Formula  Symmetry  Case  Theory  Computed band gap [eV]
nitronium nitrate (N2O5)  P63/mmc  at 0.5 GPa  evGW@r2SCAN  7.2
C₆H₁₆O₁₄  P1̄, No. 2  external pressure of 2 GPa  TASK  7.2